Calculations on the reaction CF3COOH → O2CCF3* + H* on bare Ru(0001) (1.01 nm² cell) with rev-vdW-DF2//r²SCAN+rVV10 (remark: not checked against measurements) yield a reaction energy with the products still adsorbed and the surface annealed, referenced to the separated reactants of -1.94 eV.